Computed values

According to the study of a defect (r²SCAN+rVV10, against HSE06's band edges), interstitial H in Na3InCl6 (space group P-31c) has a defect's formation energy in mid-gap, under the growth that favours it of 1.39 eV.
At the the study of a defect (r²SCAN, against HSE06's band edges) level, interstitial H in Ba2OsH6 (space group Fm-3m) shows a defect's formation energy in mid-gap, under the growth that favours it of 0.98 eV.
According to the study of a defect (r²SCAN, against HSE06's band edges), the H_i defect in Dy4Te3S4 (space group C2/m) has a defect's formation energy in mid-gap, under the growth that favours it of 1.54 eV.
According to the study of a defect (r²SCAN+rVV10, against HSE06's band edges), the H_i defect in AcKSiSe4 (space group P2_1) has a defect's formation energy in mid-gap, under the growth that favours it of 1.86 eV and a formation energy of interstitial H⁺ at the valence-band top of 0.34 eV.
At the the study of a defect (r²SCAN, against HSE06's band edges, with one trapped carrier's self-interaction removed) level, the Li_Mg defect in ordered Mg0.5Zn0.5S (space group I-42d) shows a defect's formation energy in mid-gap, under the growth that favours it of -0.02 eV.
According to the study of a defect (r²SCAN, against HSE06's band edges, with one trapped carrier's self-interaction removed), the Li_Mg defect in PdMgCl4 (space group P-1) has a defect's formation energy in mid-gap, under the growth that favours it of 0.44 eV.
According to the study of a defect (r²SCAN+rVV10, against HSE06's band edges), the H_i defect in LaNaTe2 (space group R-3m) has a defect's formation energy in mid-gap, under the growth that favours it of 1.66 eV.